Simulation summary

Crystal, Case, Functional, Remark, Result
first intermediate in the aqueous cleavage of the Si-N bond of Si(NH2)2(OH)-NH2 (a cluster model of silicon nitride) by acid hydrolysis with H3O⁺, "3 further explicit waters, etchant at 1 mol/L, associative path; at this point: adduct", ωB97M-V/SMD//B3LYP-D4, a structure keeps a stray imaginary mode, WBI(Si–N_leaving) 0.44; IAO atomic charge at the Si centre 1.77 e; net atomic charge of the leaving N from IAO population analysis -0.77 e
a-In–Ga–Zn–O with cation ratio In:Ga:Zn = 1:3:6, "In atom (bonded to 6 O at 2.17 to 2.24 Å), pristine, quenched model 1", r2SCAN, "such values missed their lab check, which had only other elements; a learned potential made the glass", C_Q(¹¹⁵In) 79 MHz; η_Q 0.32
surface step cyclo[CH(SiCl)CHCHCHCH]* → (Cp)* + SiCl* on the Si-terminated C54-TiSi2(111) surface, -, RPBE//rev-vdW-DF2, not checked against measurements; the surface itself rearranges, energy of reaction with all species adsorbed separately 0.01 eV
In2O3 in the amorphous state, "O atom (neighbours In at 2.14 Å (which has 5 O), In at 2.16 Å (5 O), In at 2.18 Å (6 O), In at 2.24 Å (5 O)), pristine structure from quench run 1, 1 eV line broadening, absolute energy scale set by the measured peak of ZnO", LAK with a full core hole on r²SCAN geometries, such values missed their lab check; a learned potential made the glass, onset energy of the oxygen K-edge NEXAFS spectrum at the 0.25 Mb level 531.80 eV; normalized first moment of the O K-edge XAS spectrum over 528–548 eV 538.14 eV; O K-edge XAS peak position (1st of 4 peaks) 533.7 eV; O K-edge photoabsorption peak location (no. 2 of 4) 536.8 eV; O K-edge photoabsorption peak location (no. 3 of 4) 543.6 eV; photon energy of the 4th of 4 absorption maxima at the oxygen K edge 546.5 eV